Q: What does r2SCAN+U give for VO4Se (P21/c, No. 14)?
A: The maximum phonon frequency is 1023 cm⁻¹, the ω_LO,max at Γ is 994 cm⁻¹, the average phonon frequency is 395 cm⁻¹, the equivalent Debye temperature for the first phonon frequency moment is 759 K, the width of the largest phonon bandgap is 20 cm⁻¹ and the E_ZPE is 73.5 meV per atom.